Computed values

Task: estimate the PBE result for WZrSi2O8 in Pm, monoclinic.
Answer: E_form -2.5 eV atom⁻¹

Task: estimate the PBE result for CaSrSn2O6 in Fm-3m, cubic.
Answer: νH 0.253, longitudinal wave velocity of the polycrystalline aggregate 6.838 km s⁻¹, vt (polycrystal) 3.931 km s⁻¹ and Debye temperature from elastic wave velocities 545.0 K

Task: estimate the PBEsol result for Hf3Zr3Al6C10 in P-3m1.
Answer: D(E) averaged from about 0.4 eV below to about 0.4 eV above EF 0.091 states/eV per atom

Q: What does PBE give for yttrium orthoaluminate in R-3c, rhombohedral (-1.5% biaxial strain parallel to (0001))?
A: The strain component in the direction normal to (0001) is 0.762 %.

Task: estimate the PBEsol result for SnCdSSe in R3m, rhombohedral.
Answer: volume 30 Å3/atom

Q: What does PBEsol give for a 2D sheet of SbAsSe2Te?
A: The average nearest-neighbor distance ⟨dNN⟩ is 2.787 Å, the distance between the outermost atomic planes is 6.698 Å, the cell length a is 3.950 Å and the mean distance between the arsenic site and the 6 closest atoms is 2.803 Å.

Q: What does PET-OMat-S (machine-learned potential) give for Co2Pt2SiGe in P3m1, trigonal (remark: without LO-TO splitting)?
A: The top zone-centre optical mode is 376 cm⁻¹.

Q: What does r2SCAN give for In3PSb2 in I-4m2, tetragonal (remark: without LO-TO splitting)?
A: The top zone-centre optical mode is 276 cm⁻¹.